DFT results

When gaseous InH2(NMe2) (name: (dimethylamido)dihydridoindium) is calculated with ωB97M-V//ωB97X-D3(BJ), the proportion of N 2p character in the vertically ionised molecular orbital is 71 %, the proportion of H 1s character in the vertically ionised molecular orbital is 18 %, the proportion of In 5p character in the vertically ionised molecular orbital is 6 % and the r.m.s. radius of the orbital that loses an electron on vertical ionisation is 1.5 angstrom. We ran ωB97M-V//ωB97X-D3(BJ) on gaseous P(NH2)3 (name: triaminophosphine) and found that its proportion of N 2p character in the vertically ionised molecular orbital is 38 %, its proportion of P 3p character in the vertically ionised molecular orbital is 36 %, its proportion of P 3s character in the vertically ionised molecular orbital is 15 %, its proportion of H 1s character in the vertically ionised molecular orbital is 5 % and its r.m.s. radius of the orbital that loses an electron on vertical ionisation is 1.7 angstrom. We ran ωB97M-V//ωB97X-D3(BJ) on gaseous HtBu-amd (name: N,N'-di-tert-butylacetamidine) and found that its proportion of N 2p character in the vertically ionised molecular orbital is 82 %, its proportion of C 2p character in the vertically ionised molecular orbital is 14 % and its r.m.s. radius of the orbital that loses an electron on vertical ionisation is 1.8 angstrom. When gaseous AsH2(NEt2) (name: (diethylamino)arsine) is calculated with ωB97M-V//ωB97X-D3(BJ), the proportion of N 2p character in the vertically ionised molecular orbital is 68 %, the proportion of H 1s character in the vertically ionised molecular orbital is 16 %, the proportion of C 2p character in the vertically ionised molecular orbital is 9 % and the r.m.s. radius of the orbital that loses an electron on vertical ionisation is 1.6 angstrom.